DFT results

Compound & System & Functional & Remark & ⁶⁷Zn quadrupolar coupling constant C_Q [MHz] \\
\hline
amorphous InGaZnO4 & Zn atom (bonded to 3 O and 1 H; to 4 O without the defect; 1.79 Å from the defect) at interstitial H (charge -1; as H on metal; nearest metals Ga at 1.7 Å, Zn at 1.8 Å, Ga at 2.9 Å, Zn at 2.9 Å and Ga at 3.2 Å) & LAK on r²SCAN geometries & such values missed their lab check; a learned potential made the glass; usually not the lowest form at this charge & 24.8 \\